Computed values

compound & space group & functional & avg. mh* [m₀] \\
\hline
rhombohedral KNbO3 & - & r2SCAN, averaged at 300 K & 2.02 \\
TlCrS2 & R3m & r2SCAN, averaged at 300 K & 0.61 \\